Q: What does DFT (r2SCAN) give for CaIn2P2 (P63/mmc)?
A: The valence-band hole effective mass within the ab plane is 0.78 m₀ and the hole mass parallel to the c-axis is 0.091 m₀.

Q: What does r2SCAN+rVV10 give for Gd4ReBr4 (P4/ncc)?
A: The valence-band hole effective mass within the ab plane is 5.5 m₀ and the hole mass parallel to the c-axis is 0.64 m₀.

Task: estimate the r2SCAN+rVV10 result for LiSr2LaTe4 (P2/m).
Answer: m*h (15° off [101]) 0.54 m₀, m*h (15° off [10−1]) 1.1 m₀ and hole effective mass along b 1.5 m₀

Task: estimate the r2SCAN+U+rVV10 result for FeC6O4Cl2·3H2O (C2/c).
Answer: m* of holes at 2° from the c-axis 3.0 m₀ and mh* (2° from a*) 18 m₀

Q: What does r2SCAN+rVV10 give for MnZrSe3 (P21/m)?
A: The m*h (14° off [10−1]) is 0.38 m₀, the hole effective mass along b is 0.88 m₀ and the m*h (6° off [101]) is 2.0 m₀.

Q: What does r2SCAN+rVV10 give for BaSr2Ge3S9 (P-1)?
A: The hole effective mass along [1−10] is 0.44 m₀, the m*h (26° off [110]) is 15 m₀ and the m* of holes at 15° from the c-axis is 28 m₀.

Task: estimate the DFT (r2SCAN) result for Ca3Cd2O5 (C2/m).
Answer: hole effective mass along b 0.68 m₀ and m*h (12° off [101]) 16 m₀

Task: estimate the r2SCAN+rVV10 result for Rb2ZrBr2Cl4 (I4/mmm).
Answer: valence-band hole effective mass within the ab plane 2.5 m₀ and hole mass parallel to the c-axis 0.97 m₀

Q: What does r2SCAN+rVV10 give for Tl3BiO3 (P21/m)?
A: The mh* (22° from a*) is 0.77 m₀, the hole effective mass along b is 1.5 m₀ and the m*h (18° off [10−1]) is 3.3 m₀.

Task: estimate the r2SCAN+rVV10 result for C12H8Cl2N2Pb (C2/c).
Answer: hole eff. mass (28° from ab-plane normal) 2.0 m₀, hole effective mass along b 4.9 m₀ and m*h (4° off [10−1]) 18 m₀

Q: What does DFT (r2SCAN) give for CaSn2O2(PO4)2 (Fddd)?
A: The hole mass parallel to the c-axis is 3.9 m₀, the hole effective mass along a is 5.4 m₀ and the hole effective mass along b is 11 m₀.

Task: estimate the DFT (r2SCAN) result for RbAgO2 (Cmcm).
Answer: hole mass parallel to the c-axis 1.2 m₀, hole effective mass along b 11 m₀ and hole effective mass along a 25 m₀

Task: estimate the r2SCAN+U result for CrCl2 (P21/c).
Answer: m*h (25° off [101]) 2.8 m₀, hole effective mass along b 5.7 m₀ and m*h (18° off [10−1]) 43 m₀

Q: What does DFT (r2SCAN) give for Y3Re2O10 (C2/m)?
A: The hole effective mass along [101] is 5.1 m₀, the hole effective mass along b is 6.5 m₀ and the m*h (6° off [10−1]) is 16 m₀.

Task: estimate the r2SCAN+rVV10 result for C30H30N8O6 (P-1).
Answer: hole effective mass at 21° from the a axis 23 m₀ and m*h (14° off [1−10]) 28 m₀

Q: What does DFT (r2SCAN) give for Ac2CuSnO6 (C2/m)?
A: The mh* (6° from a*) is 1.0 m₀, the m* of holes at 6° from the c-axis is 2.8 m₀ and the hole effective mass along b is 2.8 m₀.